Calculated properties

Sn4Sb3Se [Cmmm] by r2SCAN+rVV10 -> number of electrons in occupied 5s states per Sn atom 1.6, occupied Sn 5s band centre relative to E_F -6.77 eV, number of electrons in occupied 5p states per Sn atom 2.2, number of electrons in occupied 5s states per Sb atom 1.6, occupied Sb 5s band centre relative to E_F -9.30 eV, number of electrons in occupied 5p states per Sb atom 3.4
Remeika phase Pr3Co4Sn13 by r²SCAN -> number of electrons in occupied 5d states per Pr atom 2.4, occupied Pr 5d band centre relative to E_F -2.83 eV, number of electrons in occupied 3d states per Co atom 8.1, occupied Co 3d band centre relative to E_F -1.62 eV, number of electrons in occupied 5s states per Sn atom 1.5, occupied Sn 5s band centre relative to E_F -7.27 eV
Ca8RhSn2 [C2/m] by r²SCAN -> number of electrons in occupied 4d states per Rh atom 9.0, occupied Rh 4d band centre relative to E_F -1.74 eV, number of electrons in occupied 5s states per Sn atom 1.7, occupied Sn 5s band centre relative to E_F -7.21 eV, number of electrons in occupied 5p states per Sn atom 4.5, occupied Sn 5p band centre relative to E_F -1.77 eV
Ti8Co2Bi [C2/m] by r²SCAN -> number of electrons in occupied 3d states per Ti atom 3.0, occupied Ti 3d band centre relative to E_F -1.59 eV, number of electrons in occupied 3d states per Co atom 7.9, occupied Co 3d band centre relative to E_F -2.30 eV, number of electrons in occupied 6s states per Bi atom 1.7, occupied Bi 6s band centre relative to E_F -12.00 eV
BaPdPtBi2 [P2_1/m] by r2SCAN+rVV10 -> number of electrons in occupied 6s states per Bi atom 1.8, occupied Bi 6s band centre relative to E_F -11.16 eV, number of electrons in occupied 6p states per Bi atom 3.6, occupied Bi 6p band centre relative to E_F -3.12 eV
Yb2PdGe6 [Amm2] by r²SCAN -> number of electrons in occupied 4s states per Ge atom 1.3, occupied Ge 4s band centre relative to E_F -8.47 eV, number of electrons in occupied 4p states per Ge atom 2.6, occupied Ge 4p band centre relative to E_F -3.18 eV
Pd2Ag3 [P4/mmm] by r²SCAN -> number of electrons in occupied 4d states per Pd atom 9.5, occupied Pd 4d band centre relative to E_F -1.83 eV, number of electrons in occupied 4d states per Ag atom 9.9, occupied Ag 4d band centre relative to E_F -4.26 eV
La2NiPdO6 [C2/m] by r2SCAN+U -> number of electrons in occupied 4d states per Pd atom 7.9, mean energy of the filled palladium 4d states measured from the valence band edge -3.62 eV, number of electrons in occupied 2p states per O atom 4.9, mean energy of the filled oxygen 2p states measured from the valence band edge -2.51 eV
K3Na2NpO6 [C2/m] by r²SCAN -> number of electrons in occupied 2p states per O atom 4.8, mean energy of the filled oxygen 2p states measured from the valence band edge -1.47 eV
ZrTaB3 [Cmcm] by r²SCAN -> number of electrons in occupied 4d states per Zr atom 3.0, occupied Zr 4d band centre relative to E_F -3.86 eV, number of electrons in occupied 5d states per Ta atom 3.9, occupied Ta 5d band centre relative to E_F -3.31 eV, number of electrons in occupied 2p states per B atom 2.5, occupied B 2p band centre relative to E_F -4.80 eV
RbCrSnCl6 [P312] by r2SCAN+U+rVV10 -> number of electrons in occupied 5p states per Sn atom 1.3, number of electrons in occupied 3p states per Cl atom 5.5, mean energy of the filled chlorine 3p states measured from the valence band edge -2.68 eV
C18H18AuN6NaO2S6 [P-1] by r2SCAN+rVV10 -> number of electrons in occupied 2p states per N atom 3.3, mean energy of the filled nitrogen 2p states measured from the valence band edge -4.74 eV, number of electrons in occupied 1s states per H atom 0.7, mean energy of the filled hydrogen 1s states measured from the valence band edge -6.28 eV, number of electrons in occupied 3p states per S atom 3.9, mean energy of the filled sulfur 3p states measured from the valence band edge -3.58 eV